First-principles data

Formula, Space group, Method, Volume per atom [Å³/atom]
B4 Ir4 Y1, P42/n, r2SCAN, 12.7